Calculated properties

CdSr2O3 (space group Immm, No. 71), neutral Cu_i defect, 30-atom cell by SOGGA -> calculated largest eigenvalue gap in the neighborhood of the Fermi level 1.744 eV, calculated E_gap (HOMO-LUMO) 0.000 eV
Al2MgGeN4 (space group I-42m, No. 121), (100) surface plane, 4.5 Å film by hybrid DFT (HSE06) -> VBM depth below vacuum 6.26 eV
Mg3Se2Te (space group Cc, No. 9), (010) surface plane, 19.4 Å film by hybrid DFT (HSE06) -> surface energy γ 0.40 J m-2
Sn3Ba2O8 (space group C2/m, No. 12), (110) surface plane, 11.4 Å film by HSE12 -> electron affinity χ 2.15 eV
Hf6CN (space group P-31c, No. 163), Ti_Hf defect, 1 in 24 by hybrid DFT (HSE06) -> D(E) averaged from about 0.4 eV below to about 0.4 eV above EF 0.518 states/eV per atom
BPSe4 (space group I-4, No. 82), (100) surface plane, 8.4 Å film by TM -> surface energy γ 0.57 J m-2
Ag2CuInSe4 (space group I-42m) by optB88-vdW -> D(E) averaged from about 0.2 eV below to about 0.2 eV above EF 0.560 states/eV per atom
Pt2YMgSi2 (space group P-3m1, No. 164), (11-20) surface plane, 8.4 Å film by MACE-MPA-0 (machine-learned potential) -> surface energy γ 1.28 J m-2
ZnPtBa (space group P-6m2, No. 187) by r²SCAN+SOC -> E_f -0.69 eV per atom
SnPt2Sr5 (space group Fmmm, No. 69), Zn_Pt defect, 1 in 8 by DFT (PBEsol) -> substitutional energy 1.48 eV
Zn4Pd5Ta (space group P4/mmm, No. 123) by PET-MAD-S 1.6 (machine-learned potential) (remark: without LO-TO splitting) -> highest-frequency Γ mode without LO–TO splitting 203 1/cm
Ru8Ir (space group C2/m, No. 12) by WC -> calculated band-gap energy 0.00 eV
Pt2Ti2Mg (space group P4/mbm, No. 127), neutral Mg_Ti defect, 30-atom cell by DFT (PBEsol) -> D(E) averaged from about 0.4 eV below to about 0.4 eV above EF 0.795 states/eV per atom
MnWVTi (space group F-43m, No. 216), (110) surface plane, 8.5 Å film by DFT (r2SCAN) -> work function 4.63 eV
Ga4PAs2Sb (space group I-4) by DFT (r2SCAN) -> E_f -0.39 eV per atom
WTaS3Se (space group Cm, No. 8), two-dimensional crystal, 3 layers by DFT-LDA -> D(E) averaged from about 0.2 eV below to about 0.2 eV above EF 0.502 states/eV per atom